Simulation summary

an O vacancy near the interface of amorphous ZrO2 on amorphous Al2O3, 0.3 Å into the amorphous Al2O3 from interface 2, at a site bonded to 1 Al + 2 Zr by r2SCAN meta-GGA (remark: one site in one model; the defect moves or rebonds away from this site; not converged with the cell's size; a lower structure may be missing; the same calculation in HSE06 missed its lab check) → trap energy E$_T$ − E$_V$ for the +2/0 transition, with respect to the a-ZrO$_2$ valence band 3.90 eV